Simulation summary

W thermal ALD on W(110) with W(C$_{6}$H$_{6}$)$_{2}$ as the precursor and CH$_{3}$CH$_{2}$OH as the co-reactant, doses: 10 Pa for 2 s then 100 Pa for 10 s, with 5 s purges by a mean-field microkinetic model on RPBE//rev-vdW-DF2 (worse than guessing on published processes) (remark: this model missed its lab check; the model has no sink for the precursor's carbon, so any that stays limits growth; no growth of W, with solid WC favoured; that may be false, as this functional puts deposition too far uphill) → net W GPC at 100 °C 0.00 atoms/nm², net W GPC at 200 °C 0.00 atoms/nm², net W GPC at 300 °C 0.00 atoms/nm², net W GPC at 400 °C 0.00 atoms/nm²